formula & symmetry & method & RPA underestimation of the cohesive energy [eV atom⁻¹] \\
\hline
alpha-Li$_2$O & - & derived from diffusion Monte Carlo on cohesion (with LDA's fixed nodes) and from the RPA on formation and cohesion (on r²SCAN's orbitals) & 0.21 \\
monticellite (MgCaSiO$_4$) & Pnma & derived from diffusion Monte Carlo on cohesion (with LDA's fixed nodes) and from the RPA on formation and cohesion (on r²SCAN's orbitals) & 0.31 \\
rock salt CaS & - & derived from diffusion Monte Carlo on cohesion (with LDA's fixed nodes) and from the RPA on formation and cohesion (on r²SCAN's orbitals) & 0.26 \\
strontianite (SrCO3) & Pnma & derived from diffusion Monte Carlo on cohesion (with LDA's fixed nodes) and from the RPA on formation and cohesion (on r²SCAN's orbitals) & 0.36 \\
Ca$_2$BaSb$_2$ & P$\bar{3}$m1 & derived from diffusion Monte Carlo on cohesion (with LDA's fixed nodes) and from the RPA on formation and cohesion (on r²SCAN's orbitals) & 0.13 \\
MgO & - & derived from diffusion Monte Carlo on cohesion (with LDA's fixed nodes) and from the RPA on formation and cohesion (on r²SCAN's orbitals) & 0.18 \\
AlF$_3$ & Pm$\bar{3}$m & derived from diffusion Monte Carlo on cohesion (with LDA's fixed nodes) and from the RPA on formation and cohesion (on r²SCAN's orbitals) & 0.28 \\
high-temperature BaSiO$_3$ & - & derived from diffusion Monte Carlo on cohesion (with LDA's fixed nodes) and from the RPA on formation and cohesion (on r²SCAN's orbitals) & 0.24 \\
Ba$_3$As$_2$O$_8$ & R$\bar{3}$m & derived from diffusion Monte Carlo on cohesion (with LDA's fixed nodes) and from the RPA on formation and cohesion (on r²SCAN's orbitals) & 0.21 \\
Ba3Si6O12N2 & P-3 & derived from diffusion Monte Carlo on cohesion (with LDA's fixed nodes) and from the RPA on formation and cohesion (on r²SCAN's orbitals) & 0.24 \\
SiSeS & P2$_1$/c & derived from diffusion Monte Carlo on cohesion (with LDA's fixed nodes) and from the RPA on formation and cohesion (on r²SCAN's orbitals) & 0.20 \\
Al$_2$Ca$_2$O$_5$ & Ima2 & derived from diffusion Monte Carlo on cohesion (with LDA's fixed nodes) and from the RPA on formation and cohesion (on r²SCAN's orbitals) & 0.29 \\
Mg3NF3 & Pm-3m & derived from diffusion Monte Carlo on cohesion (with LDA's fixed nodes) and from the RPA on formation and cohesion (on r²SCAN's orbitals) & 0.17 \\
zinc blende BN & - & derived from diffusion Monte Carlo on cohesion (with LDA's fixed nodes) and from the RPA on formation and cohesion (on r²SCAN's orbitals) & 0.35 \\
Mg$_2$SiO$_4$ & Cmc2$_1$ & derived from diffusion Monte Carlo on cohesion (with LDA's fixed nodes) and from the RPA on formation and cohesion (on r²SCAN's orbitals) & 0.23 \\
MgBa$_2$H$_6$ & P$\bar{3}$m1 & derived from diffusion Monte Carlo on cohesion (with LDA's fixed nodes) and from the RPA on formation and cohesion (on r²SCAN's orbitals) & 0.08 \\
wurtzite AlN & P63mc & derived from diffusion Monte Carlo on cohesion (with LDA's fixed nodes) and from the RPA on formation and cohesion (on r²SCAN's orbitals) & 0.20 \\
Ca$_3$P$_4$ & Fdd2 & derived from diffusion Monte Carlo on cohesion (with LDA's fixed nodes) and from the RPA on formation and cohesion (on r²SCAN's orbitals) & 0.09 \\
cubic SrCl$_2$ & - & derived from diffusion Monte Carlo on cohesion (with LDA's fixed nodes) and from the RPA on formation and cohesion (on r²SCAN's orbitals) & 0.19 \\
SrBa$_2$O$_3$ & P$\bar{3}$m1 & derived from diffusion Monte Carlo on cohesion (with LDA's fixed nodes) and from the RPA on formation and cohesion (on r²SCAN's orbitals) & 0.14 \\
SrBa$_3$O$_4$ & Amm2 & derived from diffusion Monte Carlo on cohesion (with LDA's fixed nodes) and from the RPA on formation and cohesion (on r²SCAN's orbitals) & 0.10 \\
CaSbO$_2$I & Cmcm & derived from diffusion Monte Carlo on cohesion (with LDA's fixed nodes) and from the RPA on formation and cohesion (on r²SCAN's orbitals) & 0.18 \\
AlAsO4 & I-4 & derived from diffusion Monte Carlo on cohesion (with LDA's fixed nodes) and from the RPA on formation and cohesion (on r²SCAN's orbitals) & 0.30 \\
AlAs & - & derived from diffusion Monte Carlo on cohesion (with LDA's fixed nodes) and from the RPA on formation and cohesion (on r²SCAN's orbitals) & 0.14 \\